First-principles data

AlLiP3Ta (space group No. 40) | DFT (r2SCAN) (remark: doubtful: it relaxed to a cell whose proportions differ from the given one's by over 8%) | DOS within ~0.4 eV of EF 0.185 states/eV per atom
NbO6ScSr2 (space group No. 123) | DFT (PBE) (remark: without LO-TO splitting) | highest-frequency Γ mode without LO–TO splitting 757 1/cm